First-principles data

| Compound | Symmetry | Case | Method | Defect formation energy [eV] |
|---|---|---|---|---|
| ordered Si0.5Ge0.5 | Cm | neutral Ge-site vacancy (site 4 of 6), 36-atom cell, Ge-rich | GGA-PBE | 3.01 |